Calculated properties

| Crystal | Space group | Case | Theory | Theoretical band gap E<sub>g</sub> [eV] | experiment |
|---|---|---|---|---|---|
| CrB-type NbB | Cmcm | +3% shear strain between [001] and [010] | HSE06 hybrid DFT | 0.00 | unstrained NbB (B_f, Cmcm): band gap = 0 eV (a metal, no gap) |
| Sn<sub>2</sub>Ir<sub>2</sub>Ba | I4/mmm | - | HSE06 hybrid DFT | 0.00 | - |